Calculated properties

crystal, system, functional, remark, out-of-plane IR intensity per cell [km/mol]
Q³ α-cristobalite SiO2(101) surface (4.9 SiOH nm⁻²), "band of the symmetric C-H stretch of CH3 bonded to Al (2 modes per cell) at the reacting site after the step O-SiMe3* + AlMe3 → O-AlMe2* + SiMe4 (earlier: SiMe3(NMe2) binds at O-H and loses NMe2 as HNMe2), 1.6 nm² per periodic cell", PBEsol, not checked against measurements; the product may have lower forms, 1.4